Relaxed structures from a DFT study of a free-standing 1.7 nm thick (100) film of AuAl2 (Fm-3m); 11 atomic layers, both faces Al-terminated

They can include metastable forms, forms that only their symmetry keeps from distorting, and reference structures, such as a clean host or a free molecule. Many lattices were held, and may come from another functional.

A film (12 Al and 5 Au atoms), relaxed in PBEsol:
17
Lattice="4.2457 0 0 0 4.2457 0 0 0 30" pbc="T T F"
Al 2.123 0 7.501
Al 0 2.123 7.501
Au 0 0 8.994
Al 2.123 0 10.486
Al 0 2.123 10.486
Au 2.123 2.123 11.994
Al 2.123 0 13.513
Al 0 2.123 13.513
Au 0 0 15
Al 2.123 0 16.487
Al 0 2.123 16.487
Au 2.123 2.123 18.006
Al 2.123 0 19.514
Al 0 2.123 19.514
Au 0 0 21.006
Al 2.123 0 22.499
Al 0 2.123 22.499

A film (12 Al and 5 Au atoms), relaxed in r2SCAN:
17
Lattice="4.2457 0 0 0 4.2457 0 0 0 30" pbc="T T F"
Al 2.123 0 7.504
Al 0 2.123 7.504
Au 0 0 8.978
Al 2.123 0 10.483
Al 0 2.123 10.483
Au 2.123 2.123 11.987
Al 2.123 0 13.518
Al 0 2.123 13.518
Au 0 0 15
Al 2.123 0 16.482
Al 0 2.123 16.482
Au 2.123 2.123 18.013
Al 2.123 0 19.517
Al 0 2.123 19.517
Au 0 0 21.022
Al 2.123 0 22.496
Al 0 2.123 22.496
